First-principles data

## ordered Ge0.25Si0.75 in R3m, rhombohedral, +0.75% (0001) biaxial strain
SevenNet-l3i5 (machine-learned potential) results
lowest optical-branch frequency at the BZ center (negative for an imaginary mode): 112.4 1/cm

## gamma AlTi
MACE-MPA-0 (machine-learned potential) results
lowest optical-branch frequency at the BZ center (negative for an imaginary mode): 227.3 1/cm